{"formula": "rhombohedral ordered Hf0.5Zr0.5O2", "sg": "R-3m", "xc": "DFT-r2SCAN", "mean electron effective mass [electron masses]": 0.97}
{"formula": "rock-salt AgBr", "case": "biaxial ε∥ = -1%, (111) plane", "measured": "unstrained AgBr (Fm-3m): electron mass 0.29 m_e (weighted average over directions)", "xc": "DFT-r2SCAN", "mean electron effective mass [electron masses]": 0.22}